wurtzite zinc oxide [P6₃mc], substitutional vanadium impurity at the Zn site, spin-polarized, total moment 0 μB at charge state +3 and 1 μB at charge state +2 by HSE06 + one-dimensional multiphonon theory (remark: other routes probably dominate; depends on where the coupling is taken; such values missed their lab check badly, and real capture can be far faster) -> electron capture cross-section σn at 300 K via direct multiphonon emission, defect charge q = +3 before capture 1.9e-18 cm², electron capture cross-section σn at 150 K via direct multiphonon emission, defect charge q = +3 before capture 1.9e-18 cm², electron capture cross-section σn at 450 K via direct multiphonon emission, defect charge q = +3 before capture 2.2e-18 cm², electron capture coefficient Cn at 300 K by direct multiphonon capture, initial charge state +3 4.5e-11 cm³/s, local Arrhenius activation energy of the electron-capture cross-section σn at about 300 K, trap charge +3 before capture 0.01 eV
α-gallium nitride, Fe interstitial, spin-polarized, total moment 4 μB at charge state +2 and 3 μB at charge state +1 by HSE06 + one-dimensional multiphonon theory (remark: from an extrapolated curve; such values missed their lab check badly, and real capture can be far faster) -> σp(T = 300 K) for direct multiphonon capture of a hole at a defect of charge +1 8.2e-23 cm², σp(T = 150 K) for direct multiphonon capture of a hole at a defect of charge +1 3.3e-24 cm², σp(T = 450 K) for direct multiphonon capture of a hole at a defect of charge +1 9.8e-22 cm², hole trapping coefficient at 300 K via direct multiphonon emission, trap charge state +1 prior to capture 8.2e-16 cm³/s, local Arrhenius activation energy of the cross-section for capturing a hole at charge +1, near 300 K 0.14 eV
anatase (titanium dioxide), substitutional N impurity at the O site, spin magnetic moments of 0 and 1 μB in charge states +1 and 0, respectively, metastable in charge state +1 by DD-r2SCAN + one-dimensional multiphonon theory with HSE06 coupling (remark: one charge is never the lowest (negative U); a lower electronic state was found; the host also self-traps holes; such values missed their lab check badly, and real capture can be far faster) -> σp(T = 300 K) for direct multiphonon capture of a hole at a defect of charge 0 3.7e-15 cm²
4H-silicon carbide, P–C defect pair (P_Si–C_Si), Si_k–Si_k site pair, M(q = 0) = 1 μ_B, M(q = -1) = 0 μ_B by HISS + one-dimensional multiphonon theory with HSE06 coupling (remark: one charge is never the lowest (negative U); such values missed their lab check badly, and real capture can be far faster) -> electron capture cross-section σn at 300 K via direct multiphonon emission, defect charge q = 0 before capture 2.7e-15 cm²
hexagonal La2O3 [P-3m1], Ge on La's site, net spin 0 μB at charge +1 and 1 μB at charge 0 by r2SCAN + one-dimensional multiphonon theory with HSE06 coupling (remark: one charge is never the lowest (negative U); from an extrapolated curve; other routes probably dominate; such values missed their lab check badly, and real capture can be far faster) -> electron capture cross-section σn at 300 K via direct multiphonon emission, defect charge q = +1 before capture 3.7e-16 cm²
w-aluminum nitride, substitutional As impurity at the Al site, spin-polarized, total moment 0 μB at charge state +2 and 1 μB at charge state +1 by HSE06 + one-dimensional multiphonon theory (remark: one charge is never the lowest (negative U); from an extrapolated curve; near or past the s-wave limit, so it only shows fast capture; such values missed their lab check badly, and real capture can be far faster) -> electron capture cross-section σn at 300 K via direct multiphonon emission, defect charge q = +2 before capture 2.5e-13 cm², electron capture cross-section σn at 150 K via direct multiphonon emission, defect charge q = +2 before capture 4.5e-13 cm², electron capture cross-section σn at 450 K via direct multiphonon emission, defect charge q = +2 before capture 2.1e-13 cm², electron capture coefficient Cn at 300 K by direct multiphonon capture, initial charge state +2 5.3e-06 cm³/s, local Arrhenius activation energy of the electron-capture cross-section σn at about 300 K, trap charge +2 before capture -0.02 eV
monoclinic gallium oxide, H–Li defect pair (Hᵢ–Li_Ga), Ga sublattice position coordinated by 4 O atoms, mean separation 1.84 Å, total spin magnetization 2 μB (charge state +1), 1 μB (charge state 0) by HSE06 + one-dimensional multiphonon theory (remark: the carrier changes its orbital on the way; the host also self-traps holes; such values missed their lab check badly, and real capture can be far faster) -> σp(T = 300 K) for direct multiphonon capture of a hole at a defect of charge 0 3.8e-15 cm², σp(T = 150 K) for direct multiphonon capture of a hole at a defect of charge 0 6e-15 cm², σp(T = 450 K) for direct multiphonon capture of a hole at a defect of charge 0 2.7e-15 cm², hole trapping coefficient at 300 K via direct multiphonon emission, trap charge state 0 prior to capture 2.3e-08 cm³/s, local Arrhenius activation energy of the cross-section for capturing a hole at charge 0, near 300 K -0.02 eV
tetragonal rutile tin dioxide, substitutional Mg impurity at the Sn site, spin-polarized, total moment 2 μB at charge state 0 and 1 μB at charge state -1 by HSE06 + one-dimensional multiphonon theory (remark: the carrier changes its orbital on the way; from an extrapolated curve; other routes probably dominate; such values missed their lab check badly, and real capture can be far faster) -> electron capture cross-section σn at 300 K via direct multiphonon emission, defect charge q = 0 before capture 7.7e-21 cm², electron capture cross-section σn at 150 K via direct multiphonon emission, defect charge q = 0 before capture 4.4e-21 cm², electron capture cross-section σn at 450 K via direct multiphonon emission, defect charge q = 0 before capture 1.1e-20 cm², electron capture coefficient Cn at 300 K by direct multiphonon capture, initial charge state 0 1.9e-13 cm³/s, local Arrhenius activation energy of the electron-capture cross-section σn at about 300 K, trap charge 0 before capture 0.02 eV
silicon-I, Cl–Bi defect pair (Clᵢ–Bi_Si), spin-polarized, total moment 0 μB at charge state +2 and 1 μB at charge state +1 by DD-r2SCAN + one-dimensional multiphonon theory with HSE06 coupling (remark: one charge is never the lowest (negative U); the pair isn't bound at some charges; from an extrapolated curve; such values missed their lab check badly, and real capture can be far faster) -> σp(T = 300 K) for direct multiphonon capture of a hole at a defect of charge +1 2.7e-18 cm²
monoclinic hafnium oxide [P2₁/c], Cu–Sc defect pair (Cuᵢ–Sc_Hf), spin magnetic moments of 0 and 1 μB in charge states 0 and -1, respectively, metastable in charge state 0 by DD-r2SCAN + one-dimensional multiphonon theory with HSE06 coupling (remark: one charge is never the lowest (negative U); from an extrapolated curve; near or past the s-wave limit, so it only shows fast capture; such values missed their lab check badly, and real capture can be far faster) -> electron capture cross-section σn at 300 K via direct multiphonon emission, defect charge q = 0 before capture 4.7e-14 cm²
beta-silicon nitride, H–H defect pair (Hᵢ–Hᵢ), spin-polarized, total moment 0 μB at charge state +2 and 1 μB at charge state +1 by HSE06 + one-dimensional multiphonon theory (remark: one charge is never the lowest (negative U); the pair isn't bound at some charges; one vibration describes it poorly; from an extrapolated curve; other routes probably dominate; such values missed their lab check badly, and real capture can be far faster) -> electron capture cross-section σn at 300 K via direct multiphonon emission, defect charge q = +2 before capture 6.3e-15 cm², electron capture cross-section σn at 150 K via direct multiphonon emission, defect charge q = +2 before capture 1.3e-14 cm², electron capture cross-section σn at 450 K via direct multiphonon emission, defect charge q = +2 before capture 4.1e-15 cm², electron capture coefficient Cn at 300 K by direct multiphonon capture, initial charge state +2 8.7e-08 cm³/s, local Arrhenius activation energy of the electron-capture cross-section σn at about 300 K, trap charge +2 before capture -0.03 eV
α-alumina, vacancy–C defect pair (V_O–C_Al), spin magnetic moments of 0 and 1 μB in charge states +3 and +2, respectively, metastable in charge state +2 by r2SCAN + one-dimensional multiphonon theory with HSE06 coupling (remark: it has rearranged away from the named sites; one charge is never the lowest (negative U); an unsure charge correction; from an extrapolated curve; other routes probably dominate; such values missed their lab check badly, and real capture can be far faster) -> electron capture cross-section σn at 300 K via direct multiphonon emission, defect charge q = +3 before capture 4.7e-21 cm²
zinc-blende gallium phosphide, substitutional Ni impurity at the Ga site, spin-polarized, total moment 2 μB at charge state -1 and 1 μB at charge state -2 by HSE06 + one-dimensional multiphonon theory (remark: other routes probably dominate; such values missed their lab check badly, and real capture can be far faster) -> electron capture cross-section σn at 300 K via direct multiphonon emission, defect charge q = -1 before capture 1.4e-21 cm², electron capture cross-section σn at 150 K via direct multiphonon emission, defect charge q = -1 before capture 2.3e-23 cm², electron capture cross-section σn at 450 K via direct multiphonon emission, defect charge q = -1 before capture 2.1e-20 cm², electron capture coefficient Cn at 300 K by direct multiphonon capture, initial charge state -1 2.7e-14 cm³/s, local Arrhenius activation energy of the electron-capture cross-section σn at about 300 K, trap charge -1 before capture 0.17 eV
bixbyite In2O3 [Ia-3], Hg on In's site, on the In site with 6 O neighbours at a mean 2.19 Å, net spin 0 μB at charge +1 and 1 μB at charge 0 by HSE06 + one-dimensional multiphonon theory (remark: the host also self-traps holes; such values missed their lab check badly, and real capture can be far faster) -> σp(T = 300 K) for direct multiphonon capture of a hole at a defect of charge 0 3.3e-15 cm², σp(T = 150 K) for direct multiphonon capture of a hole at a defect of charge 0 5.1e-15 cm², σp(T = 450 K) for direct multiphonon capture of a hole at a defect of charge 0 2.5e-15 cm², hole trapping coefficient at 300 K via direct multiphonon emission, trap charge state 0 prior to capture 1.7e-08 cm³/s, local Arrhenius activation energy of the cross-section for capturing a hole at charge 0, near 300 K -0.02 eV
monoclinic zirconia, substitutional C impurity at the O site, O sublattice position coordinated by 4 Zr atoms, mean separation 2.21 Å, total spin magnetization 1 μB (charge state -1), 0 μB (charge state -2) by r2SCAN + one-dimensional multiphonon theory with HSE06 coupling (remark: one charge is never the lowest (negative U); such values missed their lab check badly, and real capture can be far faster) -> electron capture cross-section σn at 300 K via direct multiphonon emission, defect charge q = -1 before capture 1.6e-20 cm²
h-boron nitride, H interstitial, spin-polarized, total moment 1 μB at charge state 0 and 0 μB at charge state -1 by HISS + one-dimensional multiphonon theory with HSE06 coupling (remark: one charge is never the lowest (negative U); such values missed their lab check badly, and real capture can be far faster) -> electron capture cross-section σn at 300 K via direct multiphonon emission, defect charge q = 0 before capture 4.7e-20 cm²